First-principles data

ruthenium aluminide (RuAl) in Pm$\bar{3}$m, interstitial O paired with F sitting off-centre in the Ru vacancy, CsCl type structure, 108-site supercell, 4.54 Å apart, sharing no host neighbours, F beside 2 Al, O beside 2 Al and 4 Ru by r²SCAN => minimum O-Al distance 1.82 angstrom